DFT results

GaSb (space group Pa3̄)
functional: r²SCAN
remark: doubtful: it includes the strain energy of another functional's geometry
formation energy per atom: -0.10 eV atom⁻¹
measured: GaSb (F-43m): formation enthalpy -41.8 kJ/mol (298 K)

ZrSi₄CGe₄ (space group Imm2)
functional: r²SCAN+rVV10
remark: doubtful: it includes the strain energy of another functional's geometry
formation energy per atom: 0.11 eV atom⁻¹